[r2SCAN] CaPdF4 (I4/mcm): mean Bader charge (Ca) = 1.71 e, mean Bader charge (Pd) = 1.17 e, mean Bader charge (F) = -0.72 e
[r2SCAN] Cu6Au5In (#65): mean Bader charge (Cu) = 0.27 e, mean Bader charge (Au) = -0.45 e, mean Bader charge (In) = 0.61 e